Calculated properties

Mn2Ir in #227 was studied in DFT-LDA, where its magnetic moment equals 0.48 μB/atom.
Within AM05, HfFeNi6 in #123 (uniaxially strained by +2% along [001], zero transverse strain) is found to have a magnetic moment of 0.58 μB/atom.
Fe3Co3Pt2Ni2 in #6 was studied in optB88-vdW, where its magnetic moment equals 1.51 μB/atom.
B2 CoFe in #221 was studied in mBEEF, where its magnetic moment equals 2.39 μB/atom. As measured, it has a saturation moment per atom of 2.5 μB (ordered CsCl type, 298 K, atomically ordered, approximate value).
Ti3Pd2PtIn3 in P-62m (+3.6% uniaxial strain along [0001]) was studied in GGA-PBEsol, where its magnetic moment equals 0.12 μB/atom.
TaRhCoPt in #47 (uniaxially strained by +1% along [001], zero transverse strain) was studied in r2SCAN meta-GGA, where its magnetic moment equals 0.23 μB/atom.
nickel(II) selenite (NiSeO3) in #62 ((001) in-plane biaxial strain of -3%) was studied in r2SCAN meta-GGA (remark: not the ground state), where its magnetic moment equals 0.40 μB/atom.
MnAlBSnO6 in #146 (fixed HgAlBSnO6 cell) was studied in TASK, where its magnetic moment equals 0.50 μB/atom.
Within N12, Co5Pd2 in #12 is found to have a magnetic moment of 1.27 μB/atom.
Within GGA-PBEsol, U3Sb4 in #220 ((111) in-plane biaxial strain of +2.4%) is found to have a magnetic moment of 0.86 μB/atom. Experimentally, unstrained U3Sb4 (Th3P4 type, I-43d) has a saturation moment per atom of 0.686 μB.
MoCo2Al in #225 (parallel spin alignment) was studied in MS0, where its magnetic moment equals 0.74 μB/atom.
Ru3AlCo3 in #160 (-2.4% uniaxial strain parallel to [0001]) was studied in GGA-PBEsol (remark: not the ground state), where its magnetic moment equals 0.54 μB/atom.